DFT results

r2SCAN gives O vacancy near the amorphous HfO₂/amorphous In₃GaZn₂O₈ interface (site in the amorphous In₃GaZn₂O₈ film, 0.7 Å off interface 2, bonds to 1 hafnium and 3 indium) (remark: one site in one model; one charge is only metastable; the glass itself may hold the carrier; the same calculation in HSE06 missed its lab check) a thermodynamic transition level ε(+1/0) relative to the valence band maximum of amorphous In₃GaZn₂O₈ of 1.29 eV.

TASK predicts that an O vacancy near the interface of amorphous Al2O3 on amorphous In3GaZn2O8 (5.2 Å into the amorphous In3GaZn2O8 from interface 2, at a site bonded to 2 In + 2 Zn) (remark: one site in one model; a metastable level in HSE06; the glass itself may hold the carrier; a lower structure may be missing; the same calculation in HSE06 missed its lab check) has a thermodynamic transition level ε(+2/+1) relative to the valence band maximum of amorphous In₃GaZn₂O₈ of 2.06 eV.